DFT results

1. Co6Ga5Al (Cmmm): PBEsol elastic Debye temperature θ_D 451.8 K
2. Sr4BiTe2Br (#139): PBEsol elastic Debye temperature θ_D 192.9 K
3. ordered SrNi2Mg1.5Zn1.5 (#65): r²SCAN elastic Debye temperature θ_D 328.6 K
4. MgAlGaO4 (#74): r²SCAN elastic Debye temperature θ_D 720.3 K
5. Ru5AuGa6 (#71): PBEsol elastic Debye temperature θ_D 398.4 K
6. Zr3Ni4Si4 (#71): MACE-MPA-0 (machine-learned potential) elastic Debye temperature θ_D 550.9 K
7. ordered Cd0.5Hg0.5VO3 (#1): PET-MAD-S 1.6+D3(BJ) (machine-learned potential) elastic Debye temperature θ_D 218.7 K
8. HfRh3In2 (#65): MACE-MPA-0 (machine-learned potential) (remark: doubtful: it relaxed to a cell whose proportions differ from the given one's by over 8%) elastic Debye temperature θ_D 224.6 K
9. Pd3NiSi4 (Pm): PET-OMat-S (machine-learned potential) elastic Debye temperature θ_D 382.5 K
10. Co2PtAl3 (#10): PBEsol elastic Debye temperature θ_D 480.4 K
11. Hf2Nb2C3 (#12): PBEsol elastic Debye temperature θ_D 522.4 K
12. NaAgGa2Te4 (#82): MACE-MPA-0 (machine-learned potential) elastic Debye temperature θ_D 143.4 K
13. K2TlBr3 (#71): PBEsol elastic Debye temperature θ_D 139.7 K
14. MgY2Sc (#123): PBEsol elastic Debye temperature θ_D 247.5 K
15. CaAg2S2 (P-3m1): PBEsol elastic Debye temperature θ_D 292.4 K
16. Pt12Co2Ni (#87): SevenNet-l3i5 (machine-learned potential) elastic Debye temperature θ_D 274.2 K
17. ordered Mg0.5Zn0.5Se0.125Te0.875 (#25): B3LYP elastic Debye temperature θ_D 218.2 K
18. Li2SnS3 (#36): MACE-MPA-0+D3(BJ) (machine-learned potential) elastic Debye temperature θ_D 274.1 K
19. ordered In0.8Al0.2N (#8): PBEsol elastic Debye temperature θ_D 425.2 K
20. ordered Mg0.4Cd0.6Se0.2Te0.8 (#160): PBEsol elastic Debye temperature θ_D 171.2 K
21. NaLi2Rh3S6 (#148): HSE06 elastic Debye temperature θ_D 387.5 K
22. Sc4CSeS2 (#139): HSE06 elastic Debye temperature θ_D 556.9 K
23. ZrPd3Hg4 (#139): MACE-MPA-0 (machine-learned potential) elastic Debye temperature θ_D 169.9 K
24. Au5Zn2 (#15): PBEsol elastic Debye temperature θ_D 150.8 K